Crystal & System & Method & Result \\
\hline
[Ir(C$_{2}$H$_{3}$N$_{3}$)(H$_{2}$O)$_{5}$]³⁺ in aqueous solution & octahedral, singlet, ligand bound by 1 ring N, protonated at ring N; ligand, in any protonation state: 1,2,4-triazole & ωB97M-V/SMD//B3LYP-D4 with no outer waters & E$_{HOMO}$ -10.223 eV; lowest unoccupied MO energy (orbital may be spatially diffuse) 0.256 eV; solvation energy from a continuum solvent model -1801.2 kJ/mol; electric dipole moment with respect to the center of mass 3.86 D \\
aqueous [In(C$_{10}$H$_{13}$N$_{2}$O$_{8}$)(H$_{2}$O)] complex & capped trigonal prismatic, singlet, ligand bound by 2 amine N and 4 carboxyl O, protonated at carboxyl O; ligand, in any protonation state: ethylenediaminetetraacetate & ωB97M-V/SMD//B3LYP-D4 with no outer waters & E$_{HOMO}$ -9.872 eV; lowest unoccupied MO energy (orbital may be spatially diffuse) 0.458 eV; solvation energy from a continuum solvent model -276.1 kJ/mol; net dipole moment 17.84 D \\